We ran HISS on interstitial H near the interface of SiO2 on the polar faces of Al0.25Ga0.75N (2.6 Å into the Al0.25Ga0.75N from interface 2, the N face, (000-1), of Al0.25Ga0.75N against SiO2, bonded to 1 N at charge +1, bonded to 3 Al at charge -1) (remark: one site in one model; a metastable level in HSE06; the H stays a proton, with its electrons on the stack's own atoms; the same calculation in HSE06 missed its lab check) and found that its +1/0 CTL relative to the Al0.25Ga0.75N VBM is 4.34 eV.